Calculated properties

r2SCAN+rVV10 run on I4/m Hf5Te4(100) on R-3c Ga2O3(01-12) (remark: this method failed a lab check: work of separation) finished: W_sep = 0.972 J m⁻²
r2SCAN+rVV10 run on tetragonal AgAlTe₂(110)/cubic ZnTe(110) stack finished: W_sep = 0.807 J m⁻², shortest interatomic distance across the interface = 2.60 angstrom, interface dipole potential step ΔV = 0.0875 eV
r2SCAN+rVV10 run on tetragonal Zn₃P₂(100)/cubic K₂SiF₆(110) stack finished: W_sep = 0.341 J m⁻², shortest interatomic distance across the interface = 2.24 angstrom, interface dipole potential step ΔV = 1.17 eV
r2SCAN+rVV10 run on tetragonal TiAl(001)/rhombohedral AgInO₂(011̄2) stack (remark: this method failed a lab check: work of separation) finished: W_sep = 4.95 J m⁻²
r2SCAN+rVV10 run on orthorhombic YScO₃(001)/cubic KTaO₃(110) stack finished: W_sep = 2.91 J m⁻², shortest interatomic distance across the interface = 1.99 angstrom, interface dipole potential step ΔV = -0.362 eV
r2SCAN+rVV10 run on cubic Al(110)/trigonal Mg₃Nb₆O₁₁(101̄0) stack (remark: this method failed a lab check: work of separation) finished: W_sep = 1.69 J m⁻²
r2SCAN+rVV10 run on P63mc ZnS(10-10) on Pmn21 Cu2HgSiS4(010) finished: W_sep = 0.554 J m⁻², shortest interatomic distance across the interface = 2.28 angstrom, interface dipole potential step ΔV = 0.315 eV
r2SCAN+rVV10 run on rhombohedral AgScO₂(011̄2)/cubic CsH(100) stack finished: W_sep = 0.610 J m⁻², shortest interatomic distance across the interface = 2.11 angstrom, interface dipole potential step ΔV = 2.01 eV